DFT results

compound; case; method; remark; ¹⁷O quadrupolar coupling constant C_Q [MHz]; Voronoi spin population of the atom [electrons]
ferroelectric orthorhombic HfO2; nearest-neighbor O_i–Ti_Hf pair, charge +1, spin 1/2, about C1 symmetry, nucleus: O with 3 Hf at 2.05 to 2.13 Å and 1 Ti at 2.70 Å, 2.52 Å from the atom with the most spin; r2SCAN on HSE06 geometries; "this charge is never the stable one; the electron may be partly the host's own"; -1.13; 0.031